First-principles data

According to PBEsol, Sr₂Pd₂Ag [Immm] has a unit-cell parameter a of 4.603 Å, a b of 5.733 Å, a c lattice constant of 8.945 Å, a theoretical density of 6.978 g cm⁻³, an average nearest-neighbor distance of 2.875 Å and a shortest interatomic distance involving Pd of 2.736 Å.
According to r²SCAN, a sheet of americium oxybromide (AmOBr) (isotropic in-plane strain of +0.75%) (remark: without LO-TO splitting) has a maximum zone-center phonon frequency (no LO-TO splitting) of 448 1/cm.